Calculated properties

We ran r²SCAN ΔSCF on r²SCAN+rVV10 geometries on a surface Ag atom (bonded to 9 Ag, and to Cl of the adsorbate; level with the adsorbate-free surface's top heavy atom; one of 3 alike) beside the adsorbed product of the step TiCl4 → TiCl3* + Cl* on clean Ag(111) surface (adsorption density 0.87 nm⁻²) (remark: its lab check passed, but had no case like this; the product may have lower forms) and found that its E_B(Ag 3d5/2) (E_F = 0, calibrated to one experimental line) is 368.09 eV, its ΔE_B(Ag 3d5/2) relative to the substrate line is -0.22 eV, its Ag 3d5/2 BE shift from the substrate line (initial-state part only) is -0.38 eV and its screening component of the substrate-referenced silver 3d5/2 binding-energy shift is 0.16 eV.